HfPtS4 (P2/m) by PBE+D3(BJ) -> volume per atom 20 Å3/atom
orthorhombic Ti8CN3 (C222, no. 21), at 4 GPa by DFT (PBEsol) -> volume per atom 12 Å3/atom